ThRu3C in Pm-3m
functional: r²SCAN
lowest principal value of ρ_e-ph at 300 K from the r2SCAN functional: 11.53 μΩ cm

Li4Mg in #166
functional: r²SCAN
lowest principal value of ρ_e-ph at 300 K from the r2SCAN functional: 9.12 μΩ cm

Ti3MoAl2 in #164
functional: r²SCAN
lowest principal value of ρ_e-ph at 300 K from the r2SCAN functional: 57.32 μΩ cm
maximum-to-minimum directional resistivity ratio from the r²SCAN functional: 1.15
Ziman resistivity ρ_e-ph at T = 77 K (r²SCAN): 6.93 μΩ cm
phonon-limited temperature coefficient of resistivity α (r2SCAN, 300 K): 0.385 % per K
Drude momentum relaxation time at T = 300 K calculated with r²SCAN: 32.1 fs
unscreened plasma frequency ω_p from the r²SCAN functional: 1.59 eV

Sn4As3 in R-3m
functional: r²SCAN
lowest principal value of ρ_e-ph at 300 K from the r2SCAN functional: 19.14 μΩ cm
maximum-to-minimum directional resistivity ratio from the r²SCAN functional: 2.06
Ziman resistivity ρ_e-ph at T = 77 K (r²SCAN): 4.42 μΩ cm
phonon-limited temperature coefficient of resistivity α (r2SCAN, 300 K): 0.349 % per K
Drude momentum relaxation time at T = 300 K calculated with r²SCAN: 8.6 fs
unscreened plasma frequency ω_p from the r²SCAN functional: 4.97 eV

Ho2Pt8B in #38
functional: r²SCAN
lowest principal value of ρ_e-ph at 300 K from the r2SCAN functional: 19.31 μΩ cm

Sc2CuAl3 in #166
functional: r²SCAN
lowest principal value of ρ_e-ph at 300 K from the r2SCAN functional: 13.38 μΩ cm
maximum-to-minimum directional resistivity ratio from the r²SCAN functional: 1.29
Ziman resistivity ρ_e-ph at T = 77 K (r²SCAN): 1.75 μΩ cm
phonon-limited temperature coefficient of resistivity α (r2SCAN, 300 K): 0.385 % per K
Drude momentum relaxation time at T = 300 K calculated with r²SCAN: 13.5 fs
unscreened plasma frequency ω_p from the r²SCAN functional: 4.81 eV

Nb6InC4 in #63
functional: r²SCAN
lowest principal value of ρ_e-ph at 300 K from the r2SCAN functional: 46.31 μΩ cm

LaTc2Ge2 in #12
functional: r²SCAN
lowest principal value of ρ_e-ph at 300 K from the r2SCAN functional: 65.67 μΩ cm

mitrofanovite Pt3Te4 in R-3m
functional: r²SCAN
lowest principal value of ρ_e-ph at 300 K from the r2SCAN functional: 14.44 μΩ cm
maximum-to-minimum directional resistivity ratio from the r²SCAN functional: 3.40
Ziman resistivity ρ_e-ph at T = 77 K (r²SCAN): 3.70 μΩ cm
phonon-limited temperature coefficient of resistivity α (r2SCAN, 300 K): 0.348 % per K
Drude momentum relaxation time at T = 300 K calculated with r²SCAN: 15.4 fs
unscreened plasma frequency ω_p from the r²SCAN functional: 4.10 eV

Hf2Ge in #140
functional: r²SCAN
lowest principal value of ρ_e-ph at 300 K from the r2SCAN functional: 13.51 μΩ cm

TiCuAl2 in P4/mmm
functional: r²SCAN
lowest principal value of ρ_e-ph at 300 K from the r2SCAN functional: 8.46 μΩ cm
maximum-to-minimum directional resistivity ratio from the r²SCAN functional: 1.50
Ziman resistivity ρ_e-ph at T = 77 K (r²SCAN): 1.15 μΩ cm
phonon-limited temperature coefficient of resistivity α (r2SCAN, 300 K): 0.394 % per K
Drude momentum relaxation time at T = 300 K calculated with r²SCAN: 20.6 fs
unscreened plasma frequency ω_p from the r²SCAN functional: 4.67 eV

Hf3InC2 MAX phase
functional: r²SCAN
lowest principal value of ρ_e-ph at 300 K from the r2SCAN functional: 12.66 μΩ cm

Cu3In2 in #164
functional: r²SCAN
lowest principal value of ρ_e-ph at 300 K from the r2SCAN functional: 6.14 μΩ cm
maximum-to-minimum directional resistivity ratio from the r²SCAN functional: 1.21
Ziman resistivity ρ_e-ph at T = 77 K (r²SCAN): 1.30 μΩ cm
phonon-limited temperature coefficient of resistivity α (r2SCAN, 300 K): 0.348 % per K
Drude momentum relaxation time at T = 300 K calculated with r²SCAN: 15.6 fs
unscreened plasma frequency ω_p from the r²SCAN functional: 6.94 eV

LaGeSb in #63
functional: r²SCAN
lowest principal value of ρ_e-ph at 300 K from the r2SCAN functional: 13.11 μΩ cm
maximum-to-minimum directional resistivity ratio from the r²SCAN functional: 12.77
Ziman resistivity ρ_e-ph at T = 77 K (r²SCAN): 4.02 μΩ cm
phonon-limited temperature coefficient of resistivity α (r2SCAN, 300 K): 0.351 % per K
Drude momentum relaxation time at T = 300 K calculated with r²SCAN: 11.4 fs
unscreened plasma frequency ω_p from the r²SCAN functional: 4.42 eV

Ni3Ti-type HfPd3
functional: r²SCAN
lowest principal value of ρ_e-ph at 300 K from the r2SCAN functional: 10.20 μΩ cm

L21 ScNi2Ga
functional: r²SCAN
lowest principal value of ρ_e-ph at 300 K from the r2SCAN functional: 19.88 μΩ cm

Sc4TaN5 in I4/m
functional: r²SCAN
lowest principal value of ρ_e-ph at 300 K from the r2SCAN functional: 21.95 μΩ cm
maximum-to-minimum directional resistivity ratio from the r²SCAN functional: 1.09
Ziman resistivity ρ_e-ph at T = 77 K (r²SCAN): 2.32 μΩ cm
phonon-limited temperature coefficient of resistivity α (r2SCAN, 300 K): 0.447 % per K
Drude momentum relaxation time at T = 300 K calculated with r²SCAN: 8.1 fs
unscreened plasma frequency ω_p from the r²SCAN functional: 5.18 eV

Er2GeSi2 in Immm
functional: r²SCAN
lowest principal value of ρ_e-ph at 300 K from the r2SCAN functional: 17.18 μΩ cm

Y5SnTe4 in I4/m
functional: r²SCAN
lowest principal value of ρ_e-ph at 300 K from the r2SCAN functional: 30.01 μΩ cm

Ag2Au8In in #12
functional: r²SCAN
lowest principal value of ρ_e-ph at 300 K from the r2SCAN functional: 7.02 μΩ cm

K3In4Bi4 in #71
functional: r²SCAN
lowest principal value of ρ_e-ph at 300 K from the r2SCAN functional: 67.37 μΩ cm

Rb2Sb3Te6 in C2/m
functional: r²SCAN
lowest principal value of ρ_e-ph at 300 K from the r2SCAN functional: 77.55 μΩ cm

Tb2PtAl4Ge2 in I4/mmm
functional: r²SCAN
lowest principal value of ρ_e-ph at 300 K from the r2SCAN functional: 23.00 μΩ cm

Mg2Ni2Sn in #71
functional: r²SCAN
lowest principal value of ρ_e-ph at 300 K from the r2SCAN functional: 6.09 μΩ cm
maximum-to-minimum directional resistivity ratio from the r²SCAN functional: 3.27
Ziman resistivity ρ_e-ph at T = 77 K (r²SCAN): 2.02 μΩ cm
phonon-limited temperature coefficient of resistivity α (r2SCAN, 300 K): 0.356 % per K
Drude momentum relaxation time at T = 300 K calculated with r²SCAN: 16.1 fs
unscreened plasma frequency ω_p from the r²SCAN functional: 5.21 eV